DFT results

Within HSE, Hf4 O1 (C2/c) is found to have a density of states within about 0.4 eV of the Fermi level of 0.402 states/eV per atom.